First-principles data

orthorhombic Y$_2$Se$_2$Te [#71] / r²SCAN / m$_e$* 0.41 m_e
rhombohedral SrRaBr$_4$ [#166] / r²SCAN / m$_e$* 0.32 m_e
rhombohedral ordered Mg$_{0.5}$Zn$_{0.5}$Se [#160] / PBEsol / m$_e$* 0.12 m_e
tetragonal Ca$_2$KRbP$_2$ [#99] / PBEsol / m$_e$* 0.29 m_e
LiNbOsPb [F-43m] / WC / m$_e$* 0.41 m_e
Zn2Ge2P3Sb [C2] / HISS+SOC / m$_e$* 0.21 m_e
monoclinic P$_4$Se$_4$Br$_3$Cl [#8] / rVV10 / m$_e$* 0.50 m_e
ZnIn2S2Se2 [P1] / r2SCAN+SOC / m$_e$* 0.18 m_e
cubic aluminum niobate (AlNbO$_4$) [#216] / r2SCAN-L / m$_e$* 2.57 m_e
orthorhombic RbKCs$_2$SeS [#24] / PBEsol / m$_e$* 0.33 m_e
In2SeCl4 [I4/mmm] / LDA / m$_e$* 0.70 m_e
Ba2Ag5YSe5S [Cm] / r²SCAN / m$_e$* 0.54 m_e
monoclinic Si$_2$SeS$_2$ [#9] / LDA+SOC / m$_e$* 1.24 m_e
tetragonal BiAuF$_4$ [#141] / vdW-DF / m$_e$* 1.83 m_e
BaSiTe3 [P-1] / r2SCAN+D4 (remark: doubtful) / m$_e$* 0.91 m_e
monoclinic AlIn$_3$P$_2$Sb$_2$ [#8] / HSE06 / m$_e$* 0.08 m_e
trigonal Cd$_2$PbSSe$_2$ [#156] / r2SCAN-L / m$_e$* 0.22 m_e
tetragonal NbRb$_2$SeCl$_5$ [#107] / optB88-vdW (remark: doubtful) / m$_e$* 1.83 m_e
hexagonal lutetium oxysulfide (Lu$_2$O$_2$S) [#194] / PBEsol (remark: doubtful) / m$_e$* 0.48 m_e
monoclinic VHfSi$_2$O$_7$ [#5] / BEEF-vdW (remark: doubtful) / m$_e$* 1.01 m_e
LiNbRhTl [F-43m] / MS1 (remark: doubtful) / m$_e$* 0.71 m_e
cubic Zn$_2$TlKF$_6$ [#225] / r²SCAN / m$_e$* 0.76 m_e
monoclinic PbCa$_2$SrTeSe$_3$ [#6] / r²SCAN (remark: doubtful) / m$_e$* 0.32 m_e
monoclinic ordered BeTe$_{0.5}$S$_{0.5}$ [#10] / rVV10 / m$_e$* 0.51 m_e